| formula | space group | system | functional | remark | result |
|---|---|---|---|---|---|
| HfZrO4 | Pc | Sr_Hf–Ti_Hf complex, an ordered alloy, in its lowest form at each charge | HSE06 hybrid DFT | the pair may not be bound; the supercell may bias an open shell's anisotropy; it may have changed its form; not checked against measurements | formation enthalpy change of the defect in charge state -4 with +2% equibiaxial strain in the (001) plane, Fermi energy at the valence-band edge -458 meV |
| the aqueous cleavage of the Si-Ge bond of SiH-Ge at a corner of a ten-atom cage cut from silicon and capped with H, as on a (111) face, with Si elsewhere (a cluster model of SiGe) by water | - | 3 further explicit waters, in pure water, associative path | ωB97M-V/SMD//B3LYP-D4 | this method missed its lab check; rough, as its top isn't a saddle; ωB97M-V's barriers for Ge and SiGe are far above those from measured etch rates | gas-phase electronic contribution to the activation free energy at 25 °C 203.1 kJ/mol; solvation contribution to the Gibbs free energy of activation (implicit solvent, 25 °C) -124.4 kJ/mol; contribution of the zero-point energy change to the free energy of activation at 25 °C -2.8 kJ/mol; finite-temperature enthalpy correction to the Gibbs free energy barrier (without ZPVE) at 25 °C 2.8 kJ/mol; entropic contribution (−TΔS‡) to the Gibbs free energy of activation at 25 °C 37.1 kJ/mol |
| wurtzite AlN with Mg on 6.25% of the cation sites and W on 2.08% of the cation sites | - | stress-free, one quasi-random Al44Mg3WN48 cell, uniform polarization reversal through the layered hexagonal structure | r2SCAN meta-GGA | not checked against measurements | energy barrier to polarisation reversal, ΔEb 187.5 meV per formula unit; relative energy of the reversed state (initial state = 0, dopants not redistributed) -5.1 meV per formula unit; spontaneous polarization Ps (half the switched charge along c) 131.6 μC cm⁻² |
| IrSi | Pnma | Bi migration by the vacancy mechanism, on Si's site, paired with a vacancy of Si, axes b < a < c | RPBE on r2SCAN geometries | not checked against measurements; an upper bound; activation energies built on it missed their lab check | Em along [010] 1.49 eV; upper limit on the migration energy for diffusion in all three dimensions 3.08 eV; maximum saddle-point energy of the dopant-moving jumps, with the lowest dopant–vacancy pair as zero 0.97 eV |
| InAlP2 | P-4m2 | Fe_i | r2SCAN with HSE06 band edges | a lower state may be missing | zero-phonon energy for hole capture at a centre of charge 0 1.55 eV; Franck–Condon relaxation energy on hole trapping by the 0 charge state 0.28 eV; avg. phonon energy (h⁺ capture at q = 0) 27 meV; lower limit of the Huang-Rhys parameter for hole capture at q = 0 10.1; classical barrier ΔEb for non-radiative hole capture in the 0 charge state 1.47 eV; emission FWHM at 300 K for hole capture in charge state 0 0.29 eV |
| oxygen interstitial defect in amorphous In-Ga-Zn oxide of metal composition In:Ga:Zn = 3:2:1 | - | at a site where it rests at charge 0 as a peroxide ion, with O bonded to In at 2.11 Å, In at 2.34 Å, In at 2.56 Å, and O bonded to In at 2.17 Å, In at 2.26 Å, In at 2.31 Å, Fermi level at the conduction band minimum, against ½O2 | HSE06 hybrid DFT | a learned potential made the glass; not checked against measurements, and a related check on crystals missed; a single hole may be bound too weakly; one site in one model; includes a lasting rearrangement of the glass | formation energy at charge -1 0.40 eV |
| Ge dangling bond backed by Si_2Ge, with added Cl, in the interface region of SiO2 on a strain-relaxed Si0.5Ge0.5(001) substrate | - | 0.9 Å into the Si0.5Ge0.5 from interface 1 | HISS | one site in one model; the site was built around H, so may be tight; a lower structure may be missing; not checked against measurements | chlorine binding energy (positive when bound, relative to the free atom) for a charge-conserving reaction at q = 0 3.41 eV; Eb vs. free Cl atom (EF = EV of Si0.5Ge0.5, positive when bound) 3.41 eV; Cl binding energy Eb (free-atom reference, positive if bound, EF at Si0.5Ge0.5 midgap) 3.41 eV; Cl removal energy referenced to the free atom at EF = Ev + Eg of Si0.5Ge0.5 (positive if bound) 2.82 eV |
| Si diffusion along the Σ3 (110) twist grain boundary in bcc W | - | - | r2SCAN meta-GGA | this method missed its lab check | Q = E_f + Em along [1-12] (E_f = 0 if no defect must form) 4.57 eV; Q = E_f + Em along [1-1-1] (E_f = 0 if no defect must form) 4.51 eV; activation energy in the easiest direction minus the bulk value -0.74 eV; activation enthalpy of s·δ·Dgb relative to volume diffusion, lowest-energy direction -1.09 eV |